Compound, Symmetry, Case, Theory, Remark, Result
polar orthorhombic hafnium dioxide, Pca21, "N substitutional on O adjacent to a Sr substitutional on Hf, charge 0, at a 3-fold site of O, C1 symmetry, local vibrational mode: the only one, mainly a stretch of O-N", PBEsol at r2SCAN's lattice, "its lab check passed, but had no case like this", harmonic vibrational frequency 1006 1/cm
(101) surface of α-cristobalite SiO2 with 4.9 NH2 groups per nm², -, "band of the scissor of NH2 bonded to Si (7 modes per cell) at the reacting site before the step N-H* + HfCl4 → N-HfCl3* + HCl, 1.6 nm² cell", HSE06-D3(BJ), such values missed their lab check in r2SCAN+rVV10; one of several forms of this termination, intensity-weighted average harmonic wavenumber 1586 1/cm